Computed values

When In4NAs3 (R3m, #160) is calculated with optB88-vdW, the electronic density of states near the Fermi level (within about 0.2 eV) is 0.113 states/eV per atom.
We ran HSE06 hybrid DFT on Zr2IrCo3 (R-3m, #166) and found that its electronic density of states near the Fermi level (within about 0.2 eV) is 0.810 states/eV per atom.
We ran rSCAN on YNi4Ge (Cmmm, #65) and found that its electronic density of states near the Fermi level (within about 0.2 eV) is 0.625 states/eV per atom.
When TiRuCoP2 (I-4m2, #119) (in the ScRuCoP2 lattice) is calculated with r2SCAN meta-GGA, the electronic density of states near the Fermi level (within about 0.2 eV) is 0.563 states/eV per atom, the Drude ħω_p (rms average over x, y and z) is 3.852 eV, the ħω_p,ab is 3.271 eV, the intraband plasma frequency ωp (E ∥ c) is 4.808 eV, the direction-averaged ρλ is 13.07 10⁻¹⁶ Ω m² and the bulk resistivity × MFP, basal plane is 16.66 10⁻¹⁶ Ω m².